With PBE, we obtain for intermetallic TiCu2Al (P4mm) a formation energy from the elements of -0.20 eV per atom.